| crystal | case | theory | remark | ground-state intrinsic atomic orbital charge q$_{IAO}$ of Al [e] |
|---|---|---|---|---|
| Al$_{0.25}$Ga$_{0.75}$N(0001)–Al$_{2}$O$_{3}$ interface structure | Al atom (bonded to 4 O at 1.75 to 1.83 Å; 4.8 Å into the amorphous Al2O3 from the interface at the Ga face (0001) of Al0.25Ga0.75N) in a stack | DFT-HSE06 | one small model of the interface; the glass has partly ordered | 1.37 |
| amorphous Al$_{2}$O$_{3}$ film on amorphous SiO$_{2}$ | Al atom (bonded to 4 O at 1.69 to 1.81 Å; 0.2 Å into the amorphous Al2O3 from the interface) in a stack | DFT-HSE06 | one small model of the interface | 1.41 |
| Al2O3 on GaN(0001) | Al atom (bonded to 4 O at 1.70 to 1.78 Å; 4.8 Å into the amorphous Al2O3 from the interface at the N face (000-1) of GaN) in a stack | DFT-HSE06 | one small model of the interface; the glass has partly ordered | 1.37 |